Computed values

We ran rSCAN on Cs2RbTcO4 in I-42m (remark: doubtful: it includes the strain energy of another functional's geometry) and found that its formation energy referenced to the I-42m phases of Cs3TcO4 and Rb3TcO4 is 16.24 meV per atom.

We ran HSE06 hybrid DFT on the (010) face of Au2GaSn2 in Cmc2_1 (19.4 Å thick) and found that its density of electronic states g(E) within roughly 0.2 eV on either side of the Fermi level is 0.235 states/eV per atom.